Calculated properties

Calculations on a C dangling bond back-bonded to three Si atoms near the SiO<sub>2</sub>/4H-SiC(11-20) interface (d = 0.9 Å into 4H-SiC from interface 1) with DFT-HSE06 (remark: one site in one model; one charge is only metastable; this method failed its lab check) yield a vertical level above valence band of 4H-SiC (charge +1 to 0) of 0.31 eV, a relaxation energy after the vertical transition (charge +1 to 0) of 0.45 eV and a mass-weighted displacement ΔQ between the charge states (+1/0) of 1.1 amu^½ Å.